Computed values

We ran r2SCAN on Ag1 Ba2 F2 Li1 Te2 (#49) and found that its net magnetic moment μ is 0.00 Bohr magnetons per atom.

When Cu3 Sn4 (#12) is calculated with r2SCAN, the atomic volume is 19.7 Å³/atom.